DFT results

Formula  Symmetry  System  Method  Remark  Result
amorphous InGaZnO4  -  In atom (neighbours O at 2.05, 2.08, 2.09, 2.11 and 2.30 Å; nearest metal Zn at 3.06 Å; 4.64 Å from the defect) at an O vacancy (charge +1; the missing O was bonded to 2 In, 1 Ga and 1 Zn; nearest metals In at 1.8 Å, In at 2.1 Å, Ga at 2.1 Å, Zn at 2.7 Å and In at 3.1 Å)  HSE06 on r2SCAN geometries  a learned potential made the glass  net s spin on the atom (in its PAW sphere) 0.006 electrons; net p spin on the atom (in its PAW sphere) 0.006 electrons; net d spin on the atom (in its PAW sphere) 0.002 electrons
amorphous ternary oxide containing indium and zinc in a mole ratio of 5 to 1  -  O atom (bonded to 3 In; 2.26 Å from the defect) at interstitial H (charge -1; as a hydroxyl; nearest metals In at 2.4 Å, In at 2.7 Å, In at 2.7 Å, In at 2.7 Å and In at 2.8 Å)  r2SCAN  such values missed their lab check; a learned potential made the glass; it may ionize in a larger cell; metals trap two of the electrons, and in HSE06 such forms are almost never as stable as charge +1; the sign means little, as η is near 1  quadrupole coupling C_Q of ¹⁷O -2.74 MHz; field-gradient asymmetry η 0.98
quartz (SiO₂)  P3₂21  substitutional Ga on the Si site adjacent to interstitial H, charge -1, spin 1/2, about C1 symmetry, nucleus: Ga with 3 O at 1.82 to 1.93 Å, part of the defect and with the most spin  DD-PBE0 on HSE06 geometries  this charge is never the stable one; the isotropic part lacks core polarization  isotropic ⁶⁹Ga hyperfine coupling a 4509 MHz; axial ⁶⁹Ga hyperfine coupling b (A∥ = a + 2b) 97.6 MHz
the gas-phase dissociative electron attachment e⁻ + Htfac → CH3C(O)CHC(CF2)OH + F⁻  -  parent molecule: trifluoroacetylacetone (enol)  B2GP-PLYP-D3(BJ)//ωB97X-D3(BJ)  not checked against measurements  thermochemical threshold energy at 0 K 1.54 eV